DFT results

| formula | symmetry | method | remark | net spin moment [μB/atom] |
|---|---|---|---|---|
| Pr₇CoNi₂₈Ru₆ | P-6, hexagonal | r2SCAN | 4f moments left out; the magnetic order is undecided | 0.44 |
| SnO(SO₄) | P4₁22, tetragonal | HSE06 | - | 0.00 |
| Nd3Cu3Sb4 | R3m | r2SCAN+rVV10 | 4f moments left out | 0.00 |
| HgAu₇TcSb₇F₄₈ | P1, triclinic | r2SCAN+rVV10 | the magnetic order is undecided | 0.05 |